Computed values

H interstitial near the interface of SiO₂ on the (0001) and (000-1) faces of 4H-SiC, model 3, 1.7 Å into the 4H-SiC from interface 1, the Si face, (0001), of 4H-SiC against SiO2, bonded to 1 C at charge +1, bonded to 3 Si at charge -1 by HSE06 (remark: one site in one model) => net spin polarization N↑ − N↓ in charge state +1 0.00 Bohr magnetons, nearest-neighbor distance of the H atom, to C, charge state +1 1.114 Å, atomic charge of H in the intrinsic atomic orbital basis, charge state +1 0.12 e